First-principles data

gas-phase conversion of YCl3 to Y(SiH3)Cl2 via silylation by Si2H6 with release of SiH3Cl; ωB97X-D3(BJ); activation entropy at 298 K and 1 bar (from separated reactants, singlet path): -155.1 J/(mol K); zero-point contribution to the activation enthalpy (from separated reactants, singlet path): 3.2 kJ/mol
gas-phase abstraction Ru(dmbd)(CO)3 + CH3 → Ru(CH3C(CH2)C(CH2)CH2)(CO)3 + CH4, dmbd: 2,3-dimethylbutadiene; ωB97X-D3(BJ); activation entropy at 298 K and 1 bar (from separated reactants, doublet path): -140.1 J/(mol K); zero-point contribution to the activation enthalpy (from separated reactants, doublet path): -2.5 kJ/mol
the gas-phase reaction C6H5NH2 + Si(OH)(OSiH3)3 → H2O + Si(OSiH3)3(NHC6H5), second reactant: a molecular model of a lone silanol; surface modeled: silica; ωB97X-D3(BJ); activation entropy at 298 K and 1 bar (from separated reactants, singlet path): -237.3 J/(mol K); zero-point contribution to the activation enthalpy (from separated reactants, singlet path): 0.0 kJ/mol
gas-phase reaction HN(CH3)2 + cyclo[OSiH2OSiH2OSiH2] → CH3N(CH3)SiH2OSiH2OSiH2OH, second reactant: a molecular model of a siloxane ring of three Si; surface modeled: silica; ωB97X-D3(BJ); activation entropy at 298 K and 1 bar (from separated reactants, singlet path): -166.2 J/(mol K); zero-point contribution to the activation enthalpy (from separated reactants, singlet path): 1.1 kJ/mol
gas-phase protolysis Ni(CH2CHCH2)Cp + CH3OH → Ni(CH3O)Cp + CH3CHCH2; ωB97X-D3(BJ); activation entropy at 298 K and 1 bar (from separated reactants, triplet path): -132.9 J/(mol K); zero-point contribution to the activation enthalpy (from separated reactants, triplet path): -12.7 kJ/mol
gas-phase insertion pathway from Si(CH3)4 + SiH2 to CH3SiH2Si(CH3)2CH3; ωB97X-D3(BJ); activation entropy at 298 K and 1 bar (from separated reactants, singlet path): -153.7 J/(mol K); zero-point contribution to the activation enthalpy (from separated reactants, singlet path): 13.2 kJ/mol
gas-phase reaction HfCl4 + cyclo[NHSiH2NHSiH2] → Hf(cyclo[NSiH2NHSiH2])Cl3 + HCl, second reactant: a molecular model of a silazane ring of two Si; surface modeled: silicon nitride; ωB97X-D3(BJ) (remark: a structure keeps a stray imaginary mode); activation entropy at 298 K and 1 bar (from separated reactants, singlet path): -160.6 J/(mol K); zero-point contribution to the activation enthalpy (from separated reactants, singlet path): -6.8 kJ/mol
bimolecular gas-phase exchange Si(CH3)4 + SiH2Cl2 → SiCl(CH3)3 + SiH2ClCH3; ωB97X-D3(BJ); activation entropy at 298 K and 1 bar (from separated reactants, singlet path): -174.4 J/(mol K); zero-point contribution to the activation enthalpy (from separated reactants, singlet path): 8.4 kJ/mol
PtCl(CO)2 + SiCl4 abstraction channel of the gas-phase PtCl2(CO)2 + SiCl3 reaction; ωB97X-D3(BJ); activation entropy at 298 K and 1 bar (from separated reactants, doublet path): -173.5 J/(mol K); zero-point contribution to the activation enthalpy (from separated reactants, doublet path): -0.7 kJ/mol
the gas-phase ligand exchange WF6 + Si2H6 → WHF5 + SiH3SiH2F; ωB97X-D3(BJ); activation entropy at 298 K and 1 bar (from separated reactants, singlet path): -147.7 J/(mol K); zero-point contribution to the activation enthalpy (from separated reactants, singlet path): 8.2 kJ/mol
the gas-phase reaction RuCp2 + Si(OH)4 → Ru(OSi(OH)3)Cp + CpH, second reactant: a molecular model of a silanol, in a model with no Si-H; surface modeled: silica; ωB97X-D3(BJ); activation entropy at 298 K and 1 bar (from separated reactants, singlet path): -156.6 J/(mol K); zero-point contribution to the activation enthalpy (from separated reactants, singlet path): -9.9 kJ/mol
gas-phase reaction MoH2Cp2 + B(OH)(OSiH3)2 → MoH(OB(OSiH3)2)Cp2 + H2, second reactant: a molecular model of boron's hydroxyl; surface modeled: silica; ωB97X-D3(BJ); activation entropy at 298 K and 1 bar (from separated reactants, singlet path): -172.0 J/(mol K); zero-point contribution to the activation enthalpy (from separated reactants, singlet path): -10.0 kJ/mol
the gas-phase abstraction MoH2Cp2 + CH3 → MoHCp2 + CH4; ωB97X-D3(BJ); activation entropy at 298 K and 1 bar (from separated reactants, doublet path): -113.8 J/(mol K); zero-point contribution to the activation enthalpy (from separated reactants, doublet path): 3.4 kJ/mol
bimolecular gas-phase exchange NbCl5 + Si2H6 → NbHCl4 + SiH3SiH2Cl; ωB97X-D3(BJ); activation entropy at 298 K and 1 bar (from separated reactants, singlet path): -159.5 J/(mol K); zero-point contribution to the activation enthalpy (from separated reactants, singlet path): 5.8 kJ/mol
gas-phase reaction MoF6 + Si(OH)(NH2)3 → Mo(OSi(NH2)3)F5 + HF, second reactant: a molecular model of a silanol on nitride; surface modeled: silicon nitride; ωB97X-D3(BJ); activation entropy at 298 K and 1 bar (from separated reactants, singlet path): -178.7 J/(mol K); zero-point contribution to the activation enthalpy (from separated reactants, singlet path): -2.8 kJ/mol
gas-phase abstraction CuCl + H → Cu + HCl; ωB97X-D3(BJ); activation entropy at 298 K and 1 bar (from separated reactants, doublet path): -83.6 J/(mol K); zero-point contribution to the activation enthalpy (from separated reactants, doublet path): 7.6 kJ/mol
MoO2Br + CH3Br abstraction channel of the gas-phase MoO2Br2 + CH3 reaction; ωB97X-D3(BJ); activation entropy at 298 K and 1 bar (from separated reactants, doublet path): -127.9 J/(mol K); zero-point contribution to the activation enthalpy (from separated reactants, doublet path): 9.7 kJ/mol
bimolecular gas-phase exchange BCl3 + Al(CH3)3 → BCl2CH3 + Al(CH3)2Cl; ωB97X-D3(BJ); activation entropy at 298 K and 1 bar (from separated reactants, singlet path): -171.8 J/(mol K); zero-point contribution to the activation enthalpy (from separated reactants, singlet path): 5.7 kJ/mol
RhCl(CO)2 + HI → RhHClI(CO)2 (gas phase, oxidative addition); ωB97X-D3(BJ); activation entropy at 298 K and 1 bar (from separated reactants, singlet path): -139.4 J/(mol K); zero-point contribution to the activation enthalpy (from separated reactants, singlet path): 1.8 kJ/mol
the gas-phase abstraction Cu(dmap)2 + H → Cu(CH3N(CH3)CHCH(CH3)O)(dmap) + H2, dmap: 1-dimethylamino-2-propoxide; ωB97X-D3(BJ); activation entropy at 298 K and 1 bar (from separated reactants, singlet path): -83.1 J/(mol K); zero-point contribution to the activation enthalpy (from separated reactants, singlet path): -3.4 kJ/mol
the gas-phase silylation AlH(CH3)2 + SiH2Cl2 → AlH(SiHCl2)(CH3) + CH4; ωB97X-D3(BJ); activation entropy at 298 K and 1 bar (from separated reactants, singlet path): -161.1 J/(mol K); zero-point contribution to the activation enthalpy (from separated reactants, singlet path): 1.9 kJ/mol
gas-phase reaction RuOF4 + SiH3N(CH3)2 → RuO(N(CH3)2)F3 + SiH3F; ωB97X-D3(BJ); activation entropy at 298 K and 1 bar (from separated reactants, singlet path): -203.2 J/(mol K); zero-point contribution to the activation enthalpy (from separated reactants, singlet path): 9.7 kJ/mol
gas-phase conversion of BCl3 to BCl2NH2 via protonolysis by NH3 with release of HCl; ωB97X-D3(BJ); activation entropy at 298 K and 1 bar (from separated reactants, singlet path): -140.3 J/(mol K); zero-point contribution to the activation enthalpy (from separated reactants, singlet path): -0.6 kJ/mol
bimolecular gas-phase exchange SiH2Cl2 + BH3 → SiH3Cl + BH2Cl; ωB97X-D3(BJ); activation entropy at 298 K and 1 bar (from separated reactants, singlet path): -149.4 J/(mol K); zero-point contribution to the activation enthalpy (from separated reactants, singlet path): 14.7 kJ/mol